compound, system, method, remark, Bi p level center in the CB above the VBM [eV], bottom of the Bi p level in the conduction band (above the valence band edge) [eV], upper bound of the Bi p resonance in the conduction band above the VBM [eV], fractional occupation of the Bi p level in the CB [%], share on Bi of the Bi p level in the conduction band [%]
β-Ga2O3 (C2/m) with Bi on 8.33% of the Ga sites (3.2×10²¹ cm⁻³), "periodic array of neutral dopants, site beside 6 O, at the undoped r2SCAN lattice, no spin-orbit coupling", HSE06 on r2SCAN geometries, not checked against measurements, 7.38, 6.71, 8.01, 0.0, 32